With r2SCAN, we obtain for SSe₇Sn₄ (R3m) an E_mix (ref. SnS₂ and SnSe₂, both Fd3̄m) of 2.721 meV atom⁻¹.
With MACE-MPA-0 (machine-learned potential), we obtain for S₃SeSn₂ (R3̄m) an E_mix (ref. SnS₂ and SnSe₂, both Fd3̄m) of 2.238 meV atom⁻¹.